formula  space group  system  functional  result
ordered In₀.₅Al₀.₅Sb₀.₅As₀.₅  Pm  superlattice, 2/2 stacking  PBE  average distance d_avg from As to the 4 nearest atoms 2.608 Å; average distance d_avg from Sb to the 4 nearest atoms 2.766 Å
InGaAsP  Pm  2 + 2 superlattice  PBEsol  average distance d_avg from As to the 4 nearest atoms 2.534 Å; average distance d_avg from P to the 4 nearest atoms 2.463 Å
Ga4P2SbAs  Pm  2 + 2 superlattice  PBEsol  average distance d_avg from As to the 4 nearest atoms 2.449 Å; average distance d_avg from Sb to the 4 nearest atoms 2.575 Å